Simulation summary

formula, space group, system, method, result
MgZn2O3, P3m1, -, MACE-MPA-0 (machine-learned potential), volume per atom 12 A^3/atom
PbI2, -, "Tl substituting for Pb in a sheet, 1 in 12", DFT-r2SCAN, total spin moment per cell 1 Bohr magnetons; highest spin moment of any atom 0.233 Bohr magnetons